Computed values

BN in F-43m, interstitial B, net spin 0 μB at charge +3 and 1 μB at charge +2 | DD-r²SCAN (remark: one charge is never the lowest (negative U); one vibration describes it poorly; from an extrapolated curve; such values missed their lab check) | Huang–Rhys factor S for relaxation in charge state +2 from the geometry of charge state +3 35
Pca21-phase HfO2 with magnesium on 3.12% of its cation sites, 1.56% of its O sites vacant to compensate and a further 1.56% vacant without compensation, cell relaxed to zero stress, single Hf31MgO62 SQS, all units switched together through Pbcm, oxygen penetrating the cation planes | DFT-LDA (remark: the same calculation in r2SCAN+rVV10 missed its lab check; real films switch at far lower fields) | Ec,int from the path's maximum slope, forward direction 17.7 MV/cm | intrinsic switching field from the maximum slope of the energy path, backward 17.8 MV/cm